Crystal, System, Theory, Remark, Result
SiI3N(C(CH3)(NCH(CH3)2))(CH(CH3)2)/NiSi(111) (Ni/Si-terminated), -, rev-vdW-DF2, "a lower, chelated state may have been missed", "d(N_ads–Si_surf), shortest 1.99 Å; longest C–C bond in the adsorbed species 1.53 Å; maximum C-N bond length within the adsorbate 1.52 Å; r(N–Si) within the adsorbate 1.73 Å; maximum Si-I bond length within the adsorbate 2.47 Å"
"Ta(NMe2)5 adsorbed on bare CoSi2(111), ending in a Si-Co-Si trilayer", "coverage 0.91 per nm², intact", rev-vdW-DF2, "at best metastable, as a reacted form is lower in r2SCAN+rVV10", length of the shortest adsorbate-to-surface N-Si bond 1.98 Å